DFT results

Compound, Symmetry, Functional, Largest atomic moment [μB], Magnetisation [T], Size of the spin polarisation at Fermi level [%], Lead of parallel spins over the best other order [meV per magnetic atom]
KVO(BO3), P-6, r2SCAN, 0.83, 0.00, 0.0, -4